Ca2VIr3 in P63/mmc, (10-10) surface, 14.2 Å film; HSE12 (remark: doubtful: it includes the strain energy of another functional's geometry); γ_surf: 1.60 J/m^2
SrMgAgSn2 in I-4m2, (100) surface, 6.9 Å film; HSE06 (remark: doubtful: it includes the strain energy of another functional's geometry); γ_surf: 0.82 J/m^2
LaYO2Te(1 0 0) slab in I4mm, 6.0 Å thick film; MACE-MPA-0 (machine-learned potential); γ_surf: 1.05 J/m^2
HfTi2CrC4(0 1 0) slab in C2/m, 4.6 Å thick film; SevenNet-l3i5 (machine-learned potential); γ_surf: 3.16 J/m^2
WMo2Co2 in I4mm, (110) surface, 4.4 Å film; EAM (force field); γ_surf: 2.14 J/m^2
r-TiAl2(0 0 1) slab, 18.1 Å thick film; EAM (force field); γ_surf: 1.09 J/m^2
HfGeN2O(0 1 0) slab in Cc, 6.2 Å thick film; SG4 (remark: doubtful: it includes the strain energy of another functional's geometry); γ_surf: 1.21 J/m^2
MnRh3Ga2(11-20) slab in P-3m1, 8.5 Å thick film; SevenNet-0 (machine-learned potential); γ_surf: 1.56 J/m^2
Pd5Se4 in P21/c, (001) surface, 10.8 Å film; optB88-vdW (remark: doubtful: it includes the strain energy of another functional's geometry); γ_surf: 0.66 J/m^2
Ti4MnRh3(1 1 0) slab in P4/mmm, 4.2 Å thick film; HSE06 (remark: doubtful: it includes the strain energy of another functional's geometry); γ_surf: 2.24 J/m^2
Rb2NaLaF6(1 0 0) slab in I4/m, 12.7 Å thick film; PBEsol; γ_surf: 0.43 J/m^2
Sr2ZnGeN in P21/m, (010) surface, 7.5 Å film; PET-OMat-S (machine-learned potential); γ_surf: 0.82 J/m^2
mercury sulfide(1 0 1) slab in P42/mnm, 14.4 Å thick film; PBEsol; γ_surf: 0.20 J/m^2
Ir4Ni in I4/m, (100) surface, 6.0 Å film; PBEsol; γ_surf: 3.61 J/m^2
Cs2GeBr6(1 1 1) slab in Fm-3m, 12.3 Å thick film; BLYP+D3(BJ) (remark: doubtful: it includes the strain energy of another functional's geometry); γ_surf: 0.23 J/m^2
ZrInSn2(1 1 0) slab in P4/mmm, 5.5 Å thick film; r2SCAN; γ_surf: 0.65 J/m^2
Ca2Ir2Ni(1 0 0) slab in Immm, 10.8 Å thick film; PBEsol; γ_surf: 1.52 J/m^2
Mg2In7(10-11) slab in P-31m, 8.4 Å thick film; PBEsol; γ_surf: 0.46 J/m^2
Ga4N3As in Cm, (010) surface, 8.4 Å film; LDA (remark: doubtful: it includes the strain energy of another functional's geometry); γ_surf: 0.73 J/m^2
TiRhPtZn(1 0 0) slab in I-4m2, 4.0 Å thick film; PBEsol; γ_surf: 2.27 J/m^2
TiW3 in Immm, (010) surface, 4.4 Å film; r2SCAN; γ_surf: 3.05 J/m^2
CrCo5(0 1 0) slab in Amm2, 7.4 Å thick film; PBEsol (remark: doubtful: the cells may be in different spin or electronic states, so their differences needn't come from the stated change); γ_surf: 3.20 J/m^2
SrRh2SiGe(1 1 0) slab in P4/nmm, 6.3 Å thick film; r2SCAN+SOC (remark: doubtful: it includes the strain energy of another functional's geometry); γ_surf: 1.16 J/m^2
MgAuCu2(1 0 0) slab in I4/mmm, 3.9 Å thick film; HSEsol+SOC (remark: doubtful: it includes the strain energy of another functional's geometry); γ_surf: 1.33 J/m^2
Zr4NiCu(1 0 1) slab in P4/mcc, 6.0 Å thick film; HSE06 (remark: doubtful: it includes the strain energy of another functional's geometry); γ_surf: 1.76 J/m^2
β-silver cadmium iodide(1 0 1) slab in I-42m, 22.7 Å thick film; LDA (remark: doubtful: it includes the strain energy of another functional's geometry); γ_surf: 0.14 J/m^2
YCo2Ga2(1 0 0) slab in I4/mmm, 6.0 Å thick film; MACE-MPA-0 (machine-learned potential); γ_surf: 1.60 J/m^2
K5AuI4(1 0 0) slab in I4/mmm, 9.8 Å thick film; LDA (remark: doubtful: it includes the strain energy of another functional's geometry); γ_surf: 0.26 J/m^2
Zr3Rh2PdAl3 in P-62m, (10-10) surface, 18.5 Å film; rev-vdW-DF2 (remark: doubtful: it includes the strain energy of another functional's geometry); γ_surf: 2.24 J/m^2
CaZnP(1 1 0) slab in C2/m, 14.9 Å thick film; r2SCAN; γ_surf: 1.16 J/m^2
TiWNi2Si2(0 1 0) slab in P21/m, 9.0 Å thick film; OFR2 (remark: doubtful: it includes the strain energy of another functional's geometry); γ_surf: 2.70 J/m^2
ZnAlAsS(11-20) slab in R3m, 7.8 Å thick film; HSE06; γ_surf: 0.60 J/m^2